Compound	Symmetry	Functional	Remark	Enthalpy of formation [eV per atom]
Mg2Hf4CN	P-3m1	hybrid DFT (HSE06)	doubtful: it includes the strain energy of another functional's geometry	-0.77
CaScAu	P-62m	DFT (LDA)	doubtful: it includes the strain energy of another functional's geometry	-0.40